First-principles data

formula	system	method	remark	E − ⟨E⟩ over O sites at q = +1 [eV]
H at an interstitial site in amorphous In-Sn-Zn oxide (In:Sn:Zn = 3:1:2 at. ratio)	mean over O sites bonded to 2 In + 2 Zn	DFT-r2SCAN	a learned potential made the glass; not checked against measurements	-0.07